Computed values

a 4-atom Mo cluster on bare θ-TaN(0001), ending in Ta, lowest form found, unreacted with the surface
functional: r2SCAN+rVV10
remark: this method missed its lab check; the program warned about an electronic state; the slab's magnetism may be an artefact
per-atom dissociation energy of the supported cluster into isolated adatoms: 0.43 eV
detachment energy of one atom to an isolated adatom: 0.71 eV
energy per atom relative to the bulk metal: 0.58 eV
mean adsorption energy per atom relative to free atoms (positive = exothermic): 5.41 eV
fragmentation energy, N → 2 + 2 atoms, both fragments adsorbed: 0.31 eV

a-SiO$_2$ with an OH site density of 4.1 sites/nm², reaction O-[C6H15Si]* + HfCl4 → O-HfCl3* + [C6H15Si]Cl at a full inhibitor layer of butyl(dimethylamino)dimethylsilane (bound by SiMe2(nBu)(NMe2) + H* → SiC6H15* + C2H7N; 2.1 per nm²), surface cell area 1.45 nm²
functional: r2SCAN+rVV10
remark: not checked against measurements; one patch of a glass that a learned potential made; the slab has a lower form
E$_{TS}$ relative to the separated reactants: 1.24 eV
E$_a$ from the adsorbed state: 2.04 eV
E(adsorbed products) − E(separated reactants): 0.46 eV
reaction energy from the separated reactants to the separated products: 0.73 eV

B2 GaRh in Pm-3m, no. 221
functional: RPBE + Boltzmann transport with electron-phonon scattering
remark: the same calculation in r2SCAN missed its lab check
phonon-limited electrical resistivity at 295 K: 14.5 μΩ cm
electron mean free path λ at 295 K, from the ρλ product and the phonon-limited resistivity: 9.86 nm

the reaction H2O* → OH* + H* on Si-terminated MnP-type RhSi(011) (axes b < a < c)
functional: harmonic transition-state theory on r2SCAN+rVV10//rev-vdW-DF2
remark: the same calculation in rev-vdW-DF2 missed its lab check on barriers
log10 of the rate constant of the forward reaction in s⁻¹ at 200 °C: 10.5
log10 of the rate constant of the forward reaction in s⁻¹ at 300 °C: 10.8
log10 of the rate constant of the forward reaction in s⁻¹ at 400 °C: 11.0
log10(k$_{rev}$/s⁻¹) at 300 °C, per site at unit coverages: 2.0
log₁₀ of the surface reaction probability per collision from the gas phase at 300 °C: 0.0